First-principles data

Task: estimate the r2SCAN meta-GGA result for Sm2Mn2Fe15 (space group R-3m) (remark: 4f moments left out).
Answer: net magnetization 2.36 μ_B/atom

Task: estimate the r2SCAN meta-GGA result for SrY2Rh9 (space group R-3m).
Answer: net magnetization 0.00 μ_B/atom

Task: estimate the r2SCAN meta-GGA result for Ag2CdGeTe4 (space group I-4, tetragonal).
Answer: net magnetization 0.00 μ_B/atom

Q: What does HSE06+D3 give for Ho2S3 (space group Pnma, orthorhombic) (remark: 4f moments left out)?
A: The net magnetization is 0.00 μ_B/atom.

Q: What does r2SCAN+U give for YMnFeO5 (space group Pbam)?
A: The net magnetization is 0.25 μ_B/atom.

Task: estimate the r2SCAN meta-GGA result for LiV3O6 (space group R3).
Answer: net magnetization 0.40 μ_B/atom

Task: estimate the HSE06 hybrid DFT result for Ruddlesden-Popper Sr2TiO4 (space group I4/mmm).
Answer: net magnetization 0.00 μ_B/atom

Task: estimate the HSE06 hybrid DFT result for wolframite InTaO4.
Answer: net magnetization 0.00 μ_B/atom

Q: What does r2SCAN meta-GGA give for Zr2VMn3 (space group P6_3/mmc, hexagonal) (remark: the magnetic order is undecided)?
A: The net magnetization is 0.67 μ_B/atom.

Task: estimate the HSE06 hybrid DFT result for Ba4In6O13 (space group Iba2, orthorhombic).
Answer: net magnetization 0.00 μ_B/atom

Task: estimate the r2SCAN+rVV10 result for MgS (space group F-43m, cubic).
Answer: net magnetization 0.00 μ_B/atom

Task: estimate the r2SCAN+U result for RbFeF4 (space group Pmmn, orthorhombic).
Answer: net magnetization 0.00 μ_B/atom